Calculated properties

r2SCAN run on Y3SnSe2 (C2/c) finished: crystallographic density D_x = 5.74 g cm⁻³, E_compound − E_competing phases = -3 meV atom⁻¹, cohesive energy (E_coh) = 5.13 eV atom⁻¹, total DOS at the Fermi energy = 0.28 per eV per atom
r2SCAN run on RbVO3 (Pbcm) finished: crystallographic density D_x = 3.56 g cm⁻³, E_compound − E_competing phases = -20 meV atom⁻¹, cohesive energy (E_coh) = 5.33 eV atom⁻¹
r2SCAN run on CaZn2Sb2 (P-3m1) finished: magnetic moment = 0.00 Bohr magnetons per atom
r2SCAN run on InNbS2 (P-6m2) finished: bulk modulus = 57 GPa
GLLB-SC run on KBiTe2 (R-3m) finished: computed minimum direct gap minus fundamental gap from GLLB-SC = 0.22 eV
r2SCAN+rVV10 run on Ga3AlSbAs3 (R3m), spin-restricted finished: atomic volume = 24.0 Å³ per atom
r2SCAN run on Zr2NTe (P63/mmc) finished: crystallographic density D_x = 7.59 g cm⁻³, E_compound − E_competing phases = 180 meV atom⁻¹, cohesive energy (E_coh) = 5.93 eV atom⁻¹, total DOS at the Fermi energy = 0.38 per eV per atom
r2SCAN run on Cu16Zn8Ge8OS31 (Cm), (001) surface finished: E_surf = 0.58 J m⁻²